Simulation summary

Task: estimate the DFT (r2SCAN) result for Zr2Mn3Ir (R-3m).
Answer: ω_p 3.51 eV, root-mean-square Fermi velocity 3.10 ×10⁵ m/s, product of electrical resistivity ρ and carrier mean free path λ 13.2 ×10⁻¹⁶ Ω m², minimum plasma frequency 3.43 eV, highest plasma frequency ω_p in any direction 3.55 eV and ρλ product along the best axis 12.9 ×10⁻¹⁶ Ω m²

Task: estimate the DFT (r2SCAN) result for AlWIr₂ (P4/mmm, tetragonal).
Answer: ω_p 5.92 eV, root-mean-square Fermi velocity 9.63 ×10⁵ m/s, product of electrical resistivity ρ and carrier mean free path λ 13.6 ×10⁻¹⁶ Ω m², minimum plasma frequency 5.89 eV, highest plasma frequency ω_p in any direction 5.99 eV and ρλ product along the best axis 13.4 ×10⁻¹⁶ Ω m²

Q: What does r2SCAN+rVV10 give for La₅SbSe₄ (I4/mmm, tetragonal)?
A: The ω_p is 4.29 eV, the root-mean-square Fermi velocity is 6.39 ×10⁵ m/s, the product of electrical resistivity ρ and carrier mean free path λ is 17.9 ×10⁻¹⁶ Ω m², the minimum plasma frequency is 4.10 eV, the highest plasma frequency ω_p in any direction is 4.38 eV and the ρλ product along the best axis is 16.6 ×10⁻¹⁶ Ω m².

Task: estimate the r2SCAN+rVV10 result for Nb₄IrSe₁₀ (P1̄, triclinic).
Answer: ω_p 1.38 eV, root-mean-square Fermi velocity 2.13 ×10⁵ m/s, product of electrical resistivity ρ and carrier mean free path λ 59.5 ×10⁻¹⁶ Ω m², minimum plasma frequency 0.41 eV, highest plasma frequency ω_p in any direction 2.18 eV and ρλ product along the best axis 25.3 ×10⁻¹⁶ Ω m²